compound & space group & functional & result \\
\hline
Cs$_{2}$PtSn$_{3}$ (10$\bar{1}$0) & P$\bar{6}$2m, hexagonal & r2SCAN+rVV10 & surface formation energy 0.27 J/m² \\
CaLa$_{15}$ThIr$_{15}$O$_{48}$ & P1, triclinic & r2SCANh & cell volume per atom 12.7 A^3/atom \\
PaRu$_{2}$In (111) & Fm$\bar{3}$m, cubic & r2SCAN+rVV10 & work function 4.32 eV \\
RbAlTh$_{2}$Ti$_{2}$O$_{10}$ & P2$_{1}$/c, monoclinic & r²SCAN & compression modulus 93 GPa \\